Compound; System; Theory; Remark; Result
reaction Ru(Me-amd)2(CO)2* + H* → Ru(Me-amd)(CO)2* + HMe-amd* on Ru(0001); HMe-amd: N,N'-dimethylacetamidine, Me-amd: N,N'-dimethylacetamidinate; r²SCAN+rVV10//rev-vdW-DF2; this method puts whole depositions too far uphill; energy of reaction with all species adsorbed separately -1.43 eV
CH2C(O)CHCCHC* fragmentation step giving CCHCCHCO* + CH2* on an Ir(111) slab; -; RPBE//rev-vdW-DF2; not checked against measurements; energy of reaction with all species adsorbed separately -0.04 eV
(100) facet of δ-ZnCl2; ligand transfer Cl* + H(Me2amd) → Me2amd* + HCl (Me2amd = N,N'-dimethylacetamidinate), which hands Me2amd to a top Zn atom (originally bonded to 4 Cl), 1.82 nm² cell; HSE06-D3(BJ)//r²SCAN+rVV10; "not checked against measurements; other bonds change too; the product has a lower form"; reaction energy ΔE = E(separated products) − E(separated reactants) 1.65 eV
the reaction AlH2(N(CH3)3)* → AlH2* + N(CH3)3* on Mo(110); -; r²SCAN+rVV10//rev-vdW-DF2; this method puts whole depositions too far uphill; energy of reaction with all species adsorbed separately 0.54 eV
bare Cu(111); etch step Cl2(g) → 2 Cl (each on 3 Cu) (Cl2 breaking its Cl-Cl bond), 0.88 nm² cell; r²SCAN+rVV10; not checked against measurements; reaction energy from the separated reactants to the product -4.60 eV
the reaction SiH2Cl2* → SiHCl2* + H* on Si-terminated TaSi2(10-12); -; optB88-vdW//rev-vdW-DF2; not checked against measurements; energy of reaction with all species adsorbed separately -0.43 eV
Si44O66 model of amorphous SiOₓ with x = 1.5; reaction Si-O + HF → Si-F + H-O of one molecule with one Si-O bond, at one 1.65 Å bond picked for a low transition state, with the attacked Si bonded to 3 O and 1 Si, and the leaving O to 2 Si at an angle of 136° to the bond; rev-vdW-DF2 on r²SCAN+rVV10 geometries; "the same calculation in r2SCAN+rVV10 missed its lab check on reaction energies; the glass is a bond-switching model"; E(product) − E(empty glass) − E(free molecule) -0.18 eV
bare TiN(100); "reaction MoO2Cl2 → MoO2Cl* + Cl* at a full inhibitor layer of hexafluoroacetylacetone (enol) (bound by Hhfac → C5HO2F6* + ½ H2; 2.8 per nm²), 1.78 nm² cell"; optB88-vdW//r²SCAN+rVV10; not checked against measurements; ΔE_r for forming the adsorbed products from the non-interacting reactants 0.33 eV
bare W(110); "reaction Ru(tmm)(CO)3 → Ru(tmm)(CO)3* (between the inhibitors; Ru(tmm)(CO)3 = tricarbonyl(trimethylenemethane)ruthenium) at a full inhibitor layer of ethanol (bound by EtOH → C2H5O* + ½ H2; 6.7 per nm²), less one molecule per cell,, 1.48 nm² cell"; optB88-vdW//r²SCAN+rVV10; "not checked against measurements; the inhibitors move aside, over an unknown barrier; the reference layer relaxed to a lower form"; ΔE_r for forming the adsorbed products from the non-interacting reactants -1.45 eV
OH-terminated amorphous SiO2 (4.1 OH nm⁻²); "reaction O-[C6H15Si]* + MoCl5 → O-MoCl4* + [C6H15Si]Cl at a full inhibitor layer of (tert-butyl)(dimethylamino)dimethylsilane (bound by SiMe2(tBu)(NMe2) + H* → SiC6H15* + C2H7N; 2.1 per nm²), 1.45 nm² cell"; rev-vdW-DF2//r²SCAN+rVV10; "not checked against measurements; one patch of a glass that a learned potential made; the slab has a lower form"; "ΔE_r for forming the adsorbed products from the non-interacting reactants 1.39 eV; net reaction energy with reactants and products at infinite separation 0.25 eV"
reaction TiF4* + SiH3* → TiF3* + SiH3F* on Si-terminated C49-TiSi2(021) (axes a < c < b); -; RPBE//rev-vdW-DF2; "this method puts whole depositions too far uphill; the surface itself rearranges"; energy of reaction with all species adsorbed separately 0.52 eV
SiH3N(C(CH3)(NCH(CH3)2))(CH(CH3)2)* decomposition to SiH3* and iPr-amd* on CoSi(100) with Co/Si termination; iPr-amd: N,N'-diisopropylacetamidinate; RPBE//rev-vdW-DF2; not checked against measurements; energy of reaction with all species adsorbed separately -0.77 eV